Calculated properties

RhIrMoW in Pmmm, No. 47 was studied in r²SCAN, where its average volume per atom equals 14.7 Å3/atom.
Within PET-OMat-S (machine-learned potential), Hf2Zr3Cu in P4/mmm is found to have an average volume per atom of 21.0 Å3/atom.
PbScMg2 in P4/mmm, No. 123 was studied in HSE, where its average volume per atom equals 22.5 Å3/atom.
Within WC, Ba2InO3F in P4/nmm (+1% biaxial strain in the (001) plane) is found to have an average volume per atom of 17.4 Å3/atom.